According to DFT (PBEsol), h-WO₃ (space group P6/mmm) (-0.8% uniaxial strain along [0001]) has an energy relative to the unstrained structure of 1.977 meV atom⁻¹ and a uniaxial stress (tension positive) of -4.915 GPa.

According to rigid-ion Morse (force field), Al4MgZnO8 (space group F-43m) (-2% biaxial strain in the (111) plane) has an energy relative to the unstrained structure of 10.30 meV atom⁻¹ and an average of the two in-plane principal stresses (tension taken as positive) of -9.028 GPa.